Relaxed structures from a DFT study of Si on Hf's site next to Sn on Hf's site in HfO2 (P21/c)

They can include metastable forms, forms that only their symmetry keeps from distorting, and reference structures, such as a clean host or a free molecule. Many lattices were held, and may come from another functional. Learned potentials proposed many of the starting structures, and made any amorphous part.

A supercell with the defect (46 Hf, 96 O, 1 Si and 1 Sn atoms, charge -1, net moment 1 μB), relaxed in HSE06:
144
Lattice="-4.2489 10.3633 -5.2169 4.2489 10.3633 5.2169 11.0918 -5.1816 -5.2374" pbc="T T T"
O 7.176 4.501 -9.904
O 6.002 6.622 -7.871
O 6.683 9.069 -7.737
O 6.518 3.725 -7.581
O 8.371 5.933 -7.334
O 8.489 0.899 -7.049
O 3.323 6.044 -7.021
O 8.502 11.256 -7.025
Hf 5.103 4.992 -6.771
Hf 5.105 10.154 -6.765
Hf 7.255 7.529 -6.391
Hf 7.286 2.354 -6.286
Hf 2.203 7.566 -6.308
O 9.026 8.591 -6.094
O 8.934 -1.618 -6.008
O 3.892 3.49 -5.997
O 9.009 3.489 -6.032
O -1.072 8.623 -6.024
O 3.918 8.651 -6.022
O 10.674 -3.638 -5.597
O 10.842 1.28 -5.354
O 10.841 6.417 -5.384
O 5.8 11.638 -5.355
O 5.733 1.246 -5.325
O 0.638 6.437 -5.331
O 5.743 6.439 -5.311
O 0.624 11.621 -5.333
O 10.797 11.563 -5.254
O 1.157 9.111 -5.084
O 6.235 9.097 -5.142
O 6.211 3.925 -5.05
O 8.099 6.793 -4.57
O -2.255 11.909 -4.461
O 8.06 1.716 -4.403
O 2.943 6.896 -4.414
O 2.947 12.078 -4.427
O 8.087 12.139 -4.391
Hf 9.786 -2.401 -4.153
Hf 9.744 7.973 -4.194
Hf 4.65 2.812 -4.142
Hf 9.771 2.802 -4.136
Hf -0.399 7.942 -4.146
Hf 4.663 7.988 -4.15
Hf -0.482 13.166 -4.128
Hf 4.665 13.183 -4.148
Hf 9.838 13.248 -4.065
Hf 6.888 0.205 -3.692
Hf 11.98 0.222 -3.71
Hf 1.772 5.388 -3.693
Hf 6.875 5.393 -3.701
Hf 11.987 5.4 -3.708
Si -2.846 10.545 -3.714
Hf 1.768 10.586 -3.702
Hf 6.896 10.603 -3.724
Hf 11.965 10.578 -3.702
Hf 6.873 15.782 -3.695
O -1.57 9.524 -3.472
O 8.599 -0.864 -3.403
O 3.462 4.285 -3.376
O 8.595 4.291 -3.402
O 3.471 9.484 -3.414
O 8.569 9.454 -3.443
O 3.47 14.667 -3.422
O 8.556 14.681 -3.404
O 10.408 6.514 -2.766
O 5.315 11.695 -2.76
O 5.326 1.343 -2.725
O 10.443 1.354 -2.73
O 0.225 6.507 -2.721
O 5.309 6.512 -2.728
O 0.167 11.683 -2.733
O 10.414 11.654 -2.709
O 5.287 16.889 -2.735
O 5.796 -1.327 -2.504
O 0.66 3.855 -2.512
O 5.78 3.854 -2.465
O 10.926 3.855 -2.489
O 0.643 9.024 -2.472
O 5.788 9.03 -2.526
O 10.88 9.023 -2.522
O 0.657 14.187 -2.51
O 5.772 14.21 -2.511
O 7.643 6.087 -1.852
O 2.505 0.882 -1.838
O 7.628 0.878 -1.804
O 2.509 6.048 -1.802
O 12.709 6.074 -1.842
O 2.497 11.233 -1.824
O 7.62 11.234 -1.836
O 2.491 16.384 -1.836
Hf 4.227 -0.196 -1.549
Hf 4.209 4.947 -1.507
Hf -0.916 4.966 -1.516
Hf 9.347 4.972 -1.543
Hf -0.876 10.123 -1.506
Hf 4.226 10.146 -1.546
Hf 9.334 10.143 -1.546
Hf -0.882 15.341 -1.515
Hf 4.217 15.331 -1.55
Hf 1.277 2.376 -1.137
Hf 6.448 2.374 -1.087
Hf 11.638 2.408 -1.06
Hf 1.338 7.545 -1.069
Hf 6.434 7.555 -1.102
Hf 11.547 7.581 -1.095
Hf 1.321 12.736 -1.096
Hf 6.459 12.746 -1.099
Sn 1.408 17.945 -1.06
O 3.01 3.449 -0.753
O 8.154 3.483 -0.8
O 3.036 8.661 -0.79
O 8.144 8.651 -0.814
O 3.038 13.823 -0.822
O 13.427 3.508 -0.746
O 4.884 11.619 -0.161
O 4.882 6.431 -0.139
O 9.975 6.448 -0.137
O 5.321 3.904 0.13
O 10.483 3.941 0.101
O 0.249 3.976 0.106
O 0.233 9.107 0.12
O 5.354 9.098 0.085
O 10.447 9.112 0.101
O 0.238 14.253 0.105
O 5.346 14.294 0.099
O 2.064 6.909 0.803
O 7.177 6.896 0.779
O 12.274 6.917 0.78
O 2.066 12.075 0.778
O 7.191 12.082 0.772
O 2.118 17.251 0.861
Hf 3.782 8.01 1.107
Hf 8.89 7.99 1.066
Hf 3.778 13.184 1.054
Hf 5.988 5.404 1.512
Hf 6.009 10.573 1.492
O 2.574 4.263 1.814
O 2.58 9.492 1.839
O 7.732 9.495 1.794
O 2.598 14.651 1.815
O 4.377 6.453 2.415
O 4.469 11.718 2.414
O 4.884 9.122 2.67
Hf 3.371 10.258 3.716
